RPBE//r2SCAN+rVV10 gives the reaction HCl(g) → Cl(surface) + 1/2 H2(g) on Cl-covered Si(100) at 13.5 Cl atoms/nm², starting from the clean p(2×2) buckled-dimer surface (1.18 nm² surface cell) (remark: r2SCAN+rVV10 missed its lab check on metals; a rebuilt layer, which a real surface needn't reach) a mean reaction energy (from zero up to this coverage) of -0.84 eV.
r2SCAN-D4//PBE0-D3(BJ) predicts that the gas-phase reaction WH6 + NH3 → WH5(NH2) + H2 (remark: not checked against measurements; the reactants first form a complex; the barrier from the reactants' complex may be much higher) has an activation enthalpy at 298 K (one step, from separated reactants) of -15.2 kJ/mol.
r2SCAN with a full core hole predicts that an O atom (neighbours Ga at 1.83 Å (which has 4 O), Zn at 2.00 Å (4 O), In at 2.05 Å (4 O)) in amorphous InGaZnO4 (defect-free, quenched sample 7, rearranged to a lower form, 1 eV broadening, energy scale calibrated to ZnO's measured peak) (remark: such values missed their lab check; a learned potential made the glass) has an onset of the O K-edge absorption (where the cross-section reaches 0.25 Mb) of 531.73 eV, a centroid of the O K-edge absorption (over 528 to 548 eV) of 538.47 eV, a peak energy of the O K-edge absorption (1st of 3 peaks) of 534.4 eV, a peak energy of the O K-edge absorption (2nd of 3 peaks) of 536.4 eV and a peak energy of the O K-edge absorption (3rd of 3 peaks) of 544.9 eV.
HSE06 on r2SCAN geometries gives an O atom (bonded to 3 In and 1 Ga; 3.37 Å from the defect) at interstitial H (charge -1; as H on metal; nearest metals Zn at 1.9 Å, In at 1.9 Å, In at 2.1 Å, In at 3.2 Å and In at 3.3 Å) in a-In–Ga–Zn–O with cation ratio In:Ga:Zn = 2:2:1 (remark: such values missed their lab check; a learned potential made the glass; usually not the lowest form at this charge) a quadrupole coupling C_Q of ¹⁷O of 2.40 MHz.
r2SCAN-D4//ωB97X-D3(BJ) gives the gas-phase dissociative ionization e⁻ + PdI → Pd + I⁺ + 2 e⁻ (remark: not checked against measurements; includes a large, rough spin-orbit shift) a thermochemical threshold energy at 0 K of 12.80 eV.
PBEsol predicts that In on Au's site in Au (Fm-3m) (remark: this method missed its lab check) has a relaxation volume of 3.4 Å³, a slope of the formation energy with tensile biaxial strain in the (111) plane of -23 meV/% and a slope of the formation energy with tensile strain under uniaxial stress along [100] of -3 meV/%.
PBEsol on r2SCAN+rVV10 geometries gives a freestanding (110)-oriented tetragonal ZrO₂ (P42/nmc) thin film with a thickness of 4 cation layers (indices referred to a 3.6 × 3.6 × 5.2 Å cell, in-plane lattice parameters optimized, as-cut areas used, clean surfaces, symmetry-constrained) (remark: not checked against measurements) an energy of the crystal that it was cut from relative to the bulk monoclinic (P21/c) phase of 78.7 meV per cation.
ωB97M-V//ωB97X-D3(BJ) gives the gas-phase dissociative electron attachment e⁻ + CHCl3 → CHCl2 + Cl⁻ (remark: not checked against measurements) a thermochemical threshold energy at 0 K of -0.42 eV.
harmonic transition-state theory on rev-vdW-DF2 gives the reaction Ru(EtCp)(dmpd)* → Ru(dmpd)* + (EtCp)* on Ru(0001) precovered with 1.3 (EtCp) per nm² (1.59 nm² cell, dmpd: 2,4-dimethylpentadienyl) (remark: this method missed its lab check on clean surfaces' barriers; DFT didn't follow the whole path; the saddle is mainly another motion than the bond's breaking; may be too fast, as any rise to the separated fragments isn't counted) a log10 of the forward rate constant in s⁻¹ (200 °C) of 1.5, a log10 of the forward rate constant in s⁻¹ (300 °C) of 3.5 and a log10 of the forward rate constant in s⁻¹ (400 °C) of 4.9.
PW6B95-D3(BJ)//ωB97X-D3(BJ) predicts that the gas-phase reaction Hf(CH3O)(MeCp)2(CH3) + Si(NH2)4 → Hf(NHSi(NH2)3)(CH3O)(MeCp)(CH3) + MeCpH (second reactant: a molecular model of an amino group; surface modeled: silicon nitride; MeCpH: 1-methylcyclopentadiene) (remark: not checked against measurements; another of the model's groups binds in the highest saddle, which may lie too low) has an activation enthalpy at 298 K (from separated reactants, singlet path) of 81.8 kJ/mol.
B2GP-PLYP-D3(BJ)//ωB97X-D3(BJ) predicts that gaseous TiBr (name: titanium monobromide) has a vertical ionization energy of 6.96 eV.
harmonic transition-state theory on rev-vdW-DF2 gives the reaction Ir(acac)(CO)* → Ir(acac)* + CO* on Al/Ir-terminated IrAl(110) (acac: acetylacetonate) (remark: this method missed its lab check on barriers; the barrier may be far too high, as the path may not begin at the reactant's lowest pose) a log10 of the forward rate constant in s⁻¹ (200 °C) of 6.0, a log10 of the forward rate constant in s⁻¹ (300 °C) of 7.5, a log10 of the forward rate constant in s⁻¹ (400 °C) of 8.6 and a log10 of the backward rate constant in s⁻¹ (300 °C, per site at unit coverages) of 8.2.